[DFT-PBEsol] YAlO3 (Imma), neutral Al-on-Y antisite, 40-atom cell, from the pure elements: formation energy E_f = 3.65 eV
[WC] ordered GaAs0.8Sb0.2 (R3m) (remark: doubtful: it includes the strain energy of another functional's geometry): heat of formation = -0.27 eV/atom